{"compound": "an N vacancy with added H near the interface of Al2SiO5 on GaN(0001)", "system": "1.5 Å into the GaN from interface 1, the Ga face, (0001), of GaN against Al2SiO5", "method": "r2SCAN", "remark": "one site in one model; the defect moves or rebonds away from this site; includes a wider rearrangement of the stack; the passivant doesn't stay bonded at the defect; its depth differs with its charge; not checked against measurements", "H binding energy, EF at the valence band top of GaN, reference interstitial H 5.1 Å into GaN, positive when bound [eV]": 0.47, "hydrogen binding energy (> 0 if bound) relative to the interstitial 5.1 Å within GaN, EF at mid-gap of GaN [eV]": 0.47}